{"compound": "monoclinic TcAgO4Br", "space_group": "C2/m", "method": "r²SCAN", "me* along c [m_e]": 1.3, "effective electron mass in the b direction [m_e]": 2.0, "electron effective mass perpendicular to the bc plane [m_e]": 27}
{"compound": "rhombohedral InZn2Ba4", "space_group": "R-3m", "method": "r²SCAN", "incompressibility [GPa]": 16}
{"compound": "La2Au4SnSb", "space_group": "P-3m1", "system": "121Sb Mössbauer spectrum", "method": "r²SCAN", "isomeric shift of Sb referred to InSb [mm/s]": -0.27, "nuclear quadrupole coupling constant of antimony [mm/s]": 9.29, "Sb-site Vzz [×10²¹ V/m²]": -21.2, "ηQ(Sb)": 0.00}
{"compound": "KLiCu2Cl4", "space_group": "I222", "method": "r2SCAN+rVV10", "⟨q_Bader⟩(K) [e]": 0.86, "⟨q_Bader⟩(Li) [e]": 0.90, "⟨q_Bader⟩(Cu) [e]": 0.56, "⟨q_Bader⟩(Cl) [e]": -0.72}
{"compound": "orthorhombic HoSeF", "space_group": "Pnma", "method": "r2SCAN shifted to the HSE06 gap", "n(0)": 2.24, "electronic contribution to the dielectric constant": 5.00, "real part of the complex refractive index at 589 nm": 2.36, "long-wavelength Δn": 0.147, "birefringence at 589 nm": 0.163, "Vd": 14}
{"compound": "orthorhombic Cu3AgS2", "space_group": "Ibam", "method": "r2SCAN shifted to the HSE06 gap", "n(0)": 2.62, "electronic contribution to the dielectric constant": 6.87, "real part of the complex refractive index at 589 nm": 2.89, "long-wavelength Δn": 0.141, "birefringence at 589 nm": 0.242, "E_onset (direct absorption, α = 1/μm) [eV]": 2.38}
{"compound": "orthorhombic HgNa", "space_group": "Cmcm", "method": "r²SCAN", "44 component of the elastic stiffness tensor in Voigt notation [GPa]": 10.5, "55 component of the elastic stiffness tensor in Voigt notation [GPa]": 8.2, "66 component of the elastic stiffness tensor in Voigt notation [GPa]": 8.8}
{"compound": "Ba4CoTi2O10", "space_group": "Cmce", "method": "r2SCAN+U", "density ρ [g/cm³]": 5.79}
{"compound": "monoclinic CuSrSbS3", "space_group": "P2_1/m", "method": "r²SCAN", "hole effective mass along the b axis [m_e]": 0.55}
{"compound": "V(PO4)F", "space_group": "P-1", "method": "r2SCAN+U", "44 component of the elastic stiffness tensor in Voigt notation [GPa]": 61.7, "55 component of the elastic stiffness tensor in Voigt notation [GPa]": 68.6, "66 component of the elastic stiffness tensor in Voigt notation [GPa]": 19.2, "14 component of the elastic stiffness tensor in Voigt notation [GPa]": -9.3, "15 component of the elastic stiffness tensor in Voigt notation [GPa]": -29.3, "16 component of the elastic stiffness tensor in Voigt notation [GPa]": 25.4}
{"compound": "monoclinic GaCoFe2C", "space_group": "C2/m", "method": "r²SCAN", "cell volume per atom [Å³/atom]": 11.0}
{"compound": "C12H22Cl2MgN10O6", "space_group": "P-1", "method": "r2SCAN+rVV10", "per-atom electron population of the occupied H(1s) states": 0.5, "centre of gravity of the occupied H 1s states with respect to the top of the valence band [eV]": -6.36, "per-atom electron population of the occupied Cl(3p) states": 5.7, "centre of gravity of the occupied Cl 3p states with respect to the top of the valence band [eV]": -0.75}